First-principles data

Formula & Case & Method & Remark & Excess specific resistance relative to the clean boundary [fΩ m²] & ASR (area-specific resistance) [fΩ m²] & Mean electron reflectance [%] & Landauer conductance per unit area [×10¹⁵ S/m²] \\
\hline
grain-boundary Al in fcc Cu (Σ13 symmetric tilt, plane (431), axis [-111]) & substitutional solute on the Cu site, 1.02 atoms nm⁻² & r2SCAN + Landauer transport & this method missed its lab check on pure metals' clean boundaries; may not be converged & -0.002 & 0.139 & 13.9 & 0.9967 \\
Σ5 (310)[001] symmetric tilt GB in CsCl-type NiAl with Mg on Ni sites & boundary loaded with 3.86 solute atoms per nm² & PBEsol + Landauer transport & the same calculation in r2SCAN missed its lab check on pure metals' clean boundaries; the solute changed the boundary's structure; may not be converged & 0.317 & 0.873 & 46.8 & 0.5356 \\
Mo at the (11-23)[1-100] symmetric tilt boundary in hexagonal close-packed Ru & substitutional solute on the Ru site, 3.63 atoms nm⁻² & LAK + Landauer transport & the same calculation in r2SCAN missed its lab check on pure metals' clean boundaries; may not be converged & 0.013 & 0.670 & 53.9 & 0.8049 \\
Ag substituting for Al at the Σ3 (112)[1-10] symmetric tilt grain boundary in CsCl-type RuAl & 1.15 solute atoms per nm² & LAK + Landauer transport & the same calculation in r2SCAN missed its lab check on pure metals' clean boundaries; a lower, rearranged form isn't counted; may not be converged & 0.095 & 0.792 & 51.9 & 0.6556 \\
F at the Σ3 (112)[1-10] symmetric tilt grain boundary (coherent twin) in bcc Mo & interstitial, 8.22 solute atoms per nm² & r2SCAN + Landauer transport & this method missed its lab check on pure metals' clean boundaries; the solute changed the boundary's structure; may not be converged & 0.853 & 1.51 & 64.3 & 0.4273 \\
fcc Rh Σ9 (221)[1-10] symmetrical tilt grain boundary containing N & interstitial solute, areal density 4.62 nm⁻² & r2SCAN + Landauer transport & this method missed its lab check on pure metals' clean boundaries; may not be converged & 0.141 & 0.546 & 55.2 & 1.012 \\
P segregated to the Σ11 (113)[1-10] symmetric tilt GB in face-centred cubic Ir & substitutional solute on the Ir site, 2.72 atoms nm⁻² & r2SCAN + Landauer transport & this method missed its lab check on pure metals' clean boundaries; the solute changed the boundary's structure; may not be converged & 0.188 & 0.473 & 49.1 & 1.038 \\
N-containing (110) twin boundary of NiSi (structure type MnP, N in interstitial positions) & boundary loaded with 1.47 solute atoms per nm² & LAK + Landauer transport & the same calculation in r2SCAN missed its lab check on pure metals' clean boundaries & 0.25 & 1.43 & 46.2 & 0.3226 \\